| Formula | Symmetry | Method | Electronic DOS at the Fermi energy [per eV per atom] |
|---|---|---|---|
| Au8 In1 | I4/mmm, tetragonal | r²SCAN | 0.28 |